NaTl₂GaF₆ [#164] by DFT (r2SCAN) (remark: without LO-TO splitting) => highest Γ-point phonon frequency 511 1/cm